crystal & space group & method & Drude plasma frequency [eV] & root-mean-square Fermi velocity [×10⁵ m/s] & ρ$_0$ × λ [×10⁻¹⁶ Ω m²] & smallest principal plasma frequency [eV] & largest principal value of ω$_p$ [eV] & product of resistivity and electron mean free path along the most favourable axis [×10⁻¹⁶ Ω m²] \\
\hline
NbWFe$_4$ & P$\bar{3}$m1 & r2SCAN & 2.63 & 2.10 & 16.5 & 2.26 & 2.80 & 14.8 \\